Simulation summary

Ba<sub>8</sub>Pt<sub>3</sub>Pd<sub>2</sub> (C2/m, #12), neutral palladium-site vacancy, 26-atom cell, from the pure elements / HSE06 (remark: doubtful: it includes the strain energy of another functional's geometry) / energy of formation: 0.87 eV
Mg<sub>3</sub>Zn<sub>3</sub>S<sub>2</sub>Te<sub>4</sub> (Cm, #8), neutral antisite tellurium on the zinc sublattice (site 2 of 3), 36-atom cell, from the pure elements / HSE06 / energy of formation: 3.04 eV
Rb<sub>2</sub>ZnAsH (P2<sub>1</sub>/m, #11), neutral rubidium-site vacancy (17-fold site), 30-atom cell, from the pure elements / r²SCAN / energy of formation: 2.28 eV
calcite-type FeBO<sub>3</sub>, neutral oxygen-site vacancy, 40-atom cell, from the pure elements / PBEsol (remark: doubtful) / energy of formation: 4.54 eV
Sc<sub>3</sub>ZrSn<sub>2</sub> (P-4m2, #115), neutral antisite scandium on the zirconium sublattice, 24-atom cell, from the pure elements / HSE06 (remark: doubtful: it includes the strain energy of another functional's geometry) / energy of formation: -0.32 eV
HfZrSnN (P-6m2, #187), neutral antisite tin on the zirconium sublattice, 32-atom cell, from the pure elements / SG4 (remark: doubtful: it includes the strain energy of another functional's geometry) / energy of formation: 3.76 eV
Mg<sub>4</sub>PdAg<sub>2</sub>Sn (R-3m, #166), neutral magnesium-site vacancy (14-fold site), 32-atom cell, from the pure elements / PET-MAD-S 1.6 (machine-learned potential) / energy of formation: 1.13 eV
Y4SiSbTe2 (P2/m), neutral Si interstitial, 32-atom cell, from the pure elements / r²SCAN / energy of formation: 2.26 eV
MgCrF<sub>6</sub> (P312, #149), neutral fluorine-site vacancy, 24-atom cell, from the pure elements / PBEsol / energy of formation: 2.99 eV
Sn<sub>2</sub>Ge<sub>7</sub>C<sub>3</sub> (Cm, #8), neutral germanium-site vacancy (site 1 of 7), 48-atom cell, from the pure elements / MACE-MPA-0 (machine-learned potential) / energy of formation: 0.81 eV
Y2ZnAl (Fm-3m), neutral Zn-on-Al antisite, 32-atom cell, from the pure elements / SG4 (remark: doubtful: it includes the strain energy of another functional's geometry) / energy of formation: 0.24 eV
Ni4Ag3In3 (P-3m1), neutral Ag vacancy (11-fold site), 30-atom cell, from the pure elements / SevenNet-0 (machine-learned potential) / energy of formation: 0.68 eV
Li<sub>5</sub>Tl<sub>2</sub> (R-3m, #166), neutral lithium-site vacancy (site 1 of 3), 28-atom cell, Li-rich / MACE-MPA-0 (machine-learned potential) / energy of formation: 0.71 eV
TaVFe4 (F-43m), neutral Ta-on-V antisite, 24-atom cell, from the pure elements / PBEsol (remark: doubtful) / energy of formation: -0.43 eV
ordered Sn<sub>0.375</sub>Ge<sub>0.625</sub> (Pmm2, #25), neutral tin-site vacancy (site 2 of 3), 32-atom cell, Sn-rich / PET-MAD-S 1.6 (machine-learned potential) / energy of formation: 1.57 eV
Fe14AlSi (P4/mmm), neutral Fe vacancy (site 1 of 5), 32-atom cell, from the pure elements / MACE-MPA-0 (machine-learned potential) / energy of formation: 2.26 eV